Simulation summary

compound  symmetry  system  method  result
AuRhTe4  C2/m, #12  (111) slab  r2SCAN+rVV10  surface energy 0.6 J/m²
Na2Ti6O13  C2/m  -  the study of doping limits (r2SCAN, against HSE06's band edges)  n-type doping limit below the conduction-band bottom 0.27 eV; p-type doping limit above the valence-band top 2.11 eV; lower doping limit 0.27 eV